DFT results

orthorhombic VO<sub>2</sub>F (vanadium dioxyfluoride) [Pnma], hole carriers
functional: r2SCAN + SOC
Seebeck coefficient at 300 K (doping 1e+18 per cm³): 716 μV/K
Seebeck coefficient at 300 K (doping 1e+19 per cm³): 517 μV/K
Seebeck coefficient at 300 K (doping 1e+20 per cm³): 320 μV/K
Seebeck coefficient at 300 K (doping 1e+21 per cm³): 129 μV/K

orthorhombic PbUO<sub>4</sub> (lead uranate) [Pbcm], hole carriers
functional: r2SCAN + SOC
Seebeck coefficient at 300 K (doping 1e+18 per cm³): 496 μV/K
Seebeck coefficient at 300 K (doping 1e+19 per cm³): 301 μV/K
Seebeck coefficient at 300 K (doping 1e+20 per cm³): 125 μV/K
Seebeck coefficient at 300 K (doping 1e+21 per cm³): 28 μV/K

monoclinic Ag<sub>2</sub>CdSiSe<sub>2</sub>S<sub>2</sub> [C2], conduction electrons
functional: r2SCAN + SOC
Seebeck coefficient at 300 K (doping 1e+18 per cm³): -273 μV/K
Seebeck coefficient at 300 K (doping 1e+19 per cm³): -107 μV/K
Seebeck coefficient at 300 K (doping 1e+20 per cm³): -29 μV/K

triclinic Sc<sub>11</sub>Nb<sub>3</sub>O<sub>24</sub> [P1], hole carriers
functional: HSE06 + SOC
Seebeck coefficient at 300 K (doping 1e+18 per cm³): 659 μV/K
Seebeck coefficient at 300 K (doping 1e+19 per cm³): 462 μV/K
Seebeck coefficient at 300 K (doping 1e+20 per cm³): 274 μV/K
Seebeck coefficient at 300 K (doping 1e+21 per cm³): 122 μV/K